Computed values

At the r2SCAN meta-GGA level, the S_P defect in In3PAs2 [Pmm2] (site fraction 1/4) (remark: doubtful) shows a ΔE_sub of -0.01 eV.